MACE-MPA-0 (machine-learned potential) predicts that a neutral In-on-Al antisite in In2Ga4AlAs7 in R3m (56-atom cell, from the pure elements) has a defect formation energy of 0.6 eV. GGA-PBEsol gives the (100) surface of zircon-type LuVO4 in I41/amd (10.5 Å film) a surface energy of 0.6 J/m². GGA-PBEsol predicts that Sb_Ge (4-fold site) in Ba₂AuIn₄Ge₃ in C222 (1/9 substitution) has a substitution energy of 0.0 eV. HSE12s predicts that the (100) facet of LaPtPdAl₂ in P4/nmm (6.5 Å thick film) (remark: doubtful: it includes the strain energy of another functional's geometry) has a surface energy of 1.3 J/m². GGA-PBEsol predicts that a neutral Ba vacancy in Ba2Au4In3Sb in P-4m2 (30-atom cell) (remark: doubtful: it relaxed to a cell whose proportions differ from the given one's by over 8%) has a density of states within about 0.4 eV of the Fermi level of 0.509 states/eV per atom. r²SCAN gives PtNi₂CuAl₄ in Pmmm a density of states within about 0.4 eV of the Fermi level of 0.308 states/eV per atom. r²SCAN predicts that a neutral Ca vacancy in Ca3LaY3Te8 in R-3m (30-atom cell) has a mean outward shift of the defect site's first shell of neighbours of 0.013 Å and a largest shift of a host atom of 0.056 Å. HSE06+D3(BJ) predicts that Cl_S (next to 3 Ta) in TaSn₂S₂Se₄ in P3m1 (1/8 substitution) (remark: doubtful: the average over energy may be far from the value at the Fermi level itself, and can even change the other way) has a density of states within about 0.4 eV of the Fermi level of 0.162 states/eV per atom.